Computed values

Formula & System & Method & Remark & Result \\
\hline
interstitial B in a stack of orthorhombic Hf0.5Zr0.5O2 between TiN(111) electrodes with 5.6 more O per nm² & 1.6 Å from the outermost electrode layer at interface 1, areal density 6.3×10¹³ cm⁻² & DFT-HSE06 & one site in one model; the defect moves or rebonds away from this site; run without spin; not checked against measurements & formation energy at the electrode's Fermi level (against α-rhombohedral B) 0.83 eV \\
oxygen vacancy in TiN(001)/a-Al$_{2}$O$_{3}$/TiN(001) stack with 5.2 extra O atoms per nm² & in a-Al$_{2}$O$_{3}$, 5.9 Å from the outermost atomic plane of the electrode at interface 2, coordinated by 3 Al, 8.6×10¹³ cm⁻² & DFT-HSE06 & one site in one model; includes a wider rearrangement of the stack; a lone defect's would differ; not checked against measurements & defect formation energy, E$_{F}$ set by the metal electrode, μ from the total energy of the O$_{2}$ molecule 5.13 eV; ΔE(O at this site → O interstitial inside the metal electrode), negative if downhill 6.87 eV; oxygen scavenging energy of this site, with the O filling an existing N vacancy of the electrode (negative = favorable) 0.67 eV \\
Ti$_{3}$AlC(001)/a-HfO$_{2}$/Ti$_{3}$AlC(001) stack with an interstitial H & depth in electrode 4.0 Å (from interface 1), sheet density 7.2×10¹³ cm⁻² & DFT-HSE06 & one site in one model; run without spin; not checked against measurements & defect formation energy, E$_{F}$ set by the metal electrode, μ from the total energy of the H$_{2}$ molecule -0.04 eV \\
Mo(110)/monoclinic HfO$_{2}$(010)/Mo(110) heterostructure with 5.6 added O atoms per nm² and Al replacing one Hf atom & distance to the outermost electrode plane 5.4 Å, interface 1, in HfO$_{2}$ (monoclinic), coordination 7 O, sheet density 9.4×10¹³ cm⁻² & LAK & one site in one model; not checked against measurements & defect formation energy, Fermi level at that of the electrode, fcc Al and hcp Hf references 2.48 eV \\
vacancy on an O site in an Ru(0001)/a-SiO$_{2}$/Ru(0001) stack enriched by 1.1 O atoms per square nanometre & in a-SiO$_{2}$, 3.8 Å from the outermost atomic plane of the electrode at interface 2, coordinated by 2 Si, 10.5×10¹³ cm⁻² & DFT-r2SCAN & one site in one model; not checked against measurements & defect formation energy, E$_{F}$ set by the metal electrode, μ from the total energy of the O$_{2}$ molecule 5.95 eV; ΔE(O at this site → O interstitial inside the metal electrode), negative if downhill 6.90 eV; energy to move O from this site to the nearer interface (negative if favorable) 2.93 eV \\
O substituting for N in a stack of amorphous SiO$_{2}$ sandwiched between TiN(001) electrodes, with 1.7 nm⁻² of excess O & within the electrode, d = 4.2 Å from interface 2, site with 6 Ti bonds, 8.6×10¹³ cm^-2 & DFT-PBEsol & one site in one model; not checked against measurements & ΔE$_{f}$ at the gate-electrode Fermi level, O$_{2}$ and N$_{2}$ molecules as references -1.47 eV \\
substitutional La at the Si site in an amorphous SiO$_{2}$ stack between Mo(110) electrodes with 1.8 extra O/nm² & in a-SiO$_{2}$, 8.7 Å from the outermost atomic plane of the electrode at interface 1, coordinated by 4 O, 8.9×10¹³ cm⁻² & LAK & one site in one model; includes a wider rearrangement of the stack; a lone defect's would differ; not checked against measurements & formation energy at the electrode's Fermi level (against double hcp La and Si) 0.76 eV \\
O-for-N substitution in a monoclinic HfO$_{2}$(001) stack with TaN(001) electrodes on both sides & within the electrode, d = 4.3 Å from interface 1, site with 6 Ta bonds, 7.5×10¹³ cm^-2 & DFT-HSE06 & one site in one model; includes a wider rearrangement of the stack; not checked against measurements & ΔE$_{f}$ at the gate-electrode Fermi level, O$_{2}$ and N$_{2}$ molecules as references -1.08 eV \\
interstitial N in a stack of monoclinic HfO2(010) between W(110) electrodes with 5.6 more O per nm² & 1.7 Å from the outermost electrode layer at interface 1, areal density 9.4×10¹³ cm⁻² & DFT-r2SCAN & one site in one model; the defect moves or rebonds away from this site; not checked against measurements & defect formation energy, E$_{F}$ set by the metal electrode, μ from the total energy of the N$_{2}$ molecule -1.36 eV \\
interstitial oxygen in an m-HfO$_{2}$(010) stack contacted on both sides by TiN(001) electrodes & 2.1 Å from the outermost electrode layer at interface 2, areal density 9.4×10¹³ cm⁻² & LAK & one site in one model; the defect moves or rebonds away from this site; includes another atom's leaving its site; not checked against measurements & defect formation energy, E$_{F}$ set by the metal electrode, μ from the total energy of the O$_{2}$ molecule -5.52 eV \\
O site occupied by F in a stack of amorphous Ta$_{2}$O$_{5}$ between two TiN(001) contacts with an extra 5.2 O per nm² & N = 8.6×10¹³ cm⁻², 2.0 Å from the electrode's outermost plane at interface 1, site with 1 Ta and 1 Ti bonds & DFT-r2SCAN & one site in one model; not checked against measurements & ΔE$_{f}$ at the gate-electrode Fermi level, F$_{2}$ and O$_{2}$ molecules as references -0.53 eV \\
oxygen vacancy in TaN(001)/a-Al$_{2}$O$_{3}$/TaN(001) stack with 4.8 extra O atoms per nm² & N = 8.0×10¹³ cm⁻², 2.0 Å from the electrode's outermost plane at interface 1, site with 2 Al and 1 Ta bonds & LAK & one site in one model; includes another atom's leaving its site; includes a wider rearrangement of the stack; not checked against measurements & defect formation energy, E$_{F}$ set by the metal electrode, μ from the total energy of the O$_{2}$ molecule 5.32 eV; ΔE(O at this site → O interstitial inside the metal electrode), negative if downhill 3.86 eV; energy to move O from this site to the nearer interface (negative if favorable) 2.36 eV \\
nitrogen vacancy in an O-excess (5.2 nm⁻²) stack of amorphous ZrO$_{2}$ between TiN(001) electrodes & interface 1, electrode-side interfacial plane, coordination 5 Ti, 8.6×10^13 cm^-2 & DFT-r2SCAN & one site in one model; the defect moves or rebonds away from this site; includes another atom's leaving its site; includes a wider rearrangement of the stack; not checked against measurements & defect formation energy, E$_{F}$ set by the metal electrode, μ from the total energy of the N$_{2}$ molecule -1.03 eV \\
N on O's site in a stack of amorphous SiO2 between W(110) electrodes with 1.8 more O per nm² & 1.3 Å from the electrode's outer plane at interface 1, at a site bonded to 1 Si + 2 W, 8.8×10¹³ per cm² & LAK & one site in one model; not checked against measurements & ΔE$_{f}$ at the gate-electrode Fermi level, N$_{2}$ and O$_{2}$ molecules as references 2.15 eV \\
H in place of O in the a-Al$_{2}$O$_{3}$ stack between Mo(110) electrodes, with an added 6.2 O/nm² & in a-Al$_{2}$O$_{3}$, 9.1 Å from the outermost atomic plane of the electrode at interface 1, coordinated by 3 Al, 8.9×10¹³ cm⁻² & DFT-r2SCAN & one site in one model; includes a wider rearrangement of the stack; a lone defect's would differ; not checked against measurements & ΔE$_{f}$ at the gate-electrode Fermi level, H$_{2}$ and O$_{2}$ molecules as references 6.17 eV \\
Al on Pt's site in a stack of amorphous HfO2 between Pt(111) electrodes & at interface 1, in the electrode monolayer next to the oxide, with 1 O–defect and 9 Pt–defect bonds, 9.9×10¹³ cm⁻² & DFT-PBEsol & one site in one model; not checked against measurements & formation energy at the electrode's Fermi level (against fcc Al and fcc Pt) -2.73 eV \\
substitutional La at the Al site in an amorphous Al$_{2}$O$_{3}$ stack between W(110) electrodes with 6.2 extra O/nm² & in a-Al$_{2}$O$_{3}$, 9.5 Å from the outermost atomic plane of the electrode at interface 1, coordinated by 5 O, 8.8×10¹³ cm⁻² & DFT-HSE06 & one site in one model; includes a wider rearrangement of the stack; a hybrid's energy for a metal is a doubtful reference; not checked against measurements & formation energy at the electrode's Fermi level (against double hcp La and fcc Al) -1.05 eV \\
F interstitial in an Ru(0001)/amorphous Al$_{2}$O$_{3}$/Ru(0001) stack & 2.2 Å from the outermost electrode layer at interface 1, areal density 10.5×10¹³ cm⁻² & DFT-PBEsol & one site in one model; not checked against measurements & defect formation energy, E$_{F}$ set by the metal electrode, μ from the total energy of the F$_{2}$ molecule -3.39 eV \\
La-for-Zr substitution in a metal-insulator-metal structure (W(001) electrodes, orthorhombic Hf$_{0.5}$Zr$_{0.5}$O$_{2}$) & 8.1 Å into the orthorhombic Hf$_{0.5}$Zr$_{0.5}$O$_{2}$ from the electrode's terminating plane at interface 2, site bound to 7 O atoms, 7.5×10¹³/cm² & DFT-r2SCAN & one site in one model; not checked against measurements & E^f(E$_{F}$ = E$_{F}$,electrode) with μ_La from dhcp La and μ_Zr from hcp Zr 0.22 eV \\
Al on Ru's site in a stack of amorphous HfO2 between Ru(0001) electrodes & at interface 1, in the electrode monolayer next to the oxide, with 1 Hf–defect and 9 Ru–defect bonds, 10.5×10¹³ cm⁻² & DFT-r2SCAN & one site in one model; not checked against measurements & defect formation energy, Fermi level at that of the electrode, fcc Al and hcp Ru references -1.19 eV \\
N vacancy in a stack of amorphous HfO2 and amorphous SiO2 between TiN(001) electrodes with 1.7 more O per nm² & in the electrode's outer plane at interface 1 (with the amorphous HfO2), at a site bonded to 5 Ti, 8.6×10¹³ per cm² & LAK & one site in one model; not checked against measurements & defect formation energy, E$_{F}$ set by the metal electrode, μ from the total energy of the N$_{2}$ molecule 2.94 eV \\
an O vacancy in a stack of amorphous Al2O3 between Pt(111) electrodes & 3.2 Å from the electrode's outer plane at interface 1, in the amorphous Al2O3, at a site bonded to 3 Al, 9.9×10¹³ per cm² & DFT-HSE06 & one site in one model; the defect moves or rebonds away from this site; includes a wider rearrangement of the stack; run without spin; not checked against measurements & defect formation energy, E$_{F}$ set by the metal electrode, μ from the total energy of the O$_{2}$ molecule 2.52 eV; ΔE(O at this site → O interstitial inside the metal electrode), negative if downhill 3.36 eV; energy to move O from this site to the nearer interface (negative if favorable) 1.71 eV \\
an O vacancy in a stack of amorphous ZrO2 between Pt(111) electrodes & 9.6 Å from the electrode's outer plane at interface 1, in the amorphous ZrO2, at a site bonded to 4 Zr, 9.9×10¹³ per cm² & DFT-r2SCAN & one site in one model; includes a wider rearrangement of the stack; a lone defect's would differ; not checked against measurements & defect formation energy, E$_{F}$ set by the metal electrode, μ from the total energy of the O$_{2}$ molecule 2.53 eV; ΔE(O at this site → O interstitial inside the metal electrode), negative if downhill 3.43 eV; energy to move O from this site to the nearer interface (negative if favorable) 1.01 eV \\